Calculated properties

- SC16 GaAs (Pa-3): GFN1-xTB (tight binding) lowest optical phonon at the zone centre (negative if imaginary) 52.80 cm⁻¹